With MS2, we obtain for trigonal Sn7Si5 (space group P3m1, trigonal) a density of states within about 0.4 eV of the Fermi energy of 0.158 states/eV per atom. Calculations on a W(Nb)^0 center in trigonal NbWSe2Te2 (space group P3m1, trigonal) (supercell size: 24 atoms) with r2SCAN+rVV10 (remark: doubtful) yield a density of states within about 0.4 eV of the Fermi energy of 0.302 states/eV per atom. With optB88-vdW, we obtain for a neutral W interstitial in TaW2MoSe8 (space group Pmm2) (24-atom cell) (remark: doubtful: the cells may differ in a second way, such as a distortion that only some of them made, so their differences needn't come from the stated change) a density of states within about 0.4 eV of the Fermi energy of 0.254 states/eV per atom. With vdW-DF-cx, we obtain for a F(O) center (next to 1 Nb and 2 V) in orthorhombic NbVO4 (space group Imm2, orthorhombic) (with 25% fluorine) (remark: doubtful: the average over energy may be far from the value at the Fermi level itself, and can even change the other way) a density of states within about 0.4 eV of the Fermi energy of 0.280 states/eV per atom and a spin polarization near EF of 31.36 %. With DFT-PBEsol, we obtain for a neutral Ge-on-Si antisite (next to 1 Ge, 6 Pt and 1 Si) in Pt8Ge3Si5 (space group Cm) (32-atom cell) a density of states within about 0.4 eV of the Fermi energy of 0.255 states/eV per atom. Calculations on monoclinic Pd2Se3S (space group P21, monoclinic) with PBE+rVV10L yield a density of states within about 0.4 eV of the Fermi energy of 0.225 states/eV per atom. Calculations on a La(Y) center (10-fold site) in tetragonal Ir3Y5 (space group P4/ncc, tetragonal) (on 1 of 20 sublattice sites) with DFT-PBE yield a density of states within about 0.4 eV of the Fermi energy of 0.684 states/eV per atom. Calculations on tetragonal Nb4PbCaBa2O12 (space group I4/mmm, tetragonal) with DFT-PBE yield a density of states within about 0.4 eV of the Fermi energy of 0.266 states/eV per atom. Calculations on covellite CuS with BLYP yield a density of states within about 0.4 eV of the Fermi energy of 0.371 states/eV per atom. With r2SCAN+SOC, we obtain for orthorhombic MoW (space group Pmm2, orthorhombic) a density of states within about 0.4 eV of the Fermi energy of 0.481 states/eV per atom. With DFT-PBEsol, we obtain for monoclinic Zr5Hf3C2N6 (space group Pm, monoclinic) a density of states within about 0.4 eV of the Fermi energy of 0.274 states/eV per atom and a mixing energy relative to Hf4CN3 and Zr4CN3 in the R-3m structure of 4.562 meV atom⁻¹. With DFT (LDA), we obtain for an Au(Mg) center (14-fold site) in rhombohedral CdMg3Li4 (space group R-3m, rhombohedral) (with 8.33% gold) a density of states within about 0.4 eV of the Fermi energy of 0.358 states/eV per atom. Calculations on a Pb(Cd)^0 center in rhombohedral CdPbTe2 (space group R-3m, rhombohedral) (supercell size: 28 atoms) with DFT (LDA) yield a density of states within about 0.4 eV of the Fermi energy of 0.170 states/eV per atom. Calculations on a V(Al)^0 center (next to 2 Co and 6 Ni) in orthorhombic Al3Ni2Co (space group Cmmm, orthorhombic) (supercell size: 24 atoms) with DFT-PBE yield a density of states within about 0.4 eV of the Fermi energy of 0.597 states/eV per atom, a spin polarization near EF of -0.01 % and a maximum atom-resolved spin moment of 0.038 Bohr magnetons. Calculations on monoclinic Si6GeC2Sn3 (space group Cm, monoclinic) with DFT-PBEsol (remark: doubtful) yield a density of states within about 0.4 eV of the Fermi energy of 0.293 states/eV per atom. With DFT-PBEsol, we obtain for a Sn(Ge) center in tetragonal WGeSi (space group I4mm, tetragonal) (on 1 of 9 sublattice sites) a density of states within about 0.4 eV of the Fermi energy of 0.202 states/eV per atom.